DFT results

a single Nb adatom on Re(0001) | r2SCAN+rVV10 | distance to the nearest Re atom (at the easiest hop's saddle) 2.40 Å | height above the clean surface's outermost atom (at the easiest hop's saddle) 1.91 Å | Bader charge (at the easiest hop's saddle) 0.65 e | magnitude of its Hirshfeld spin moment (at the easiest hop's saddle) 0.27 μB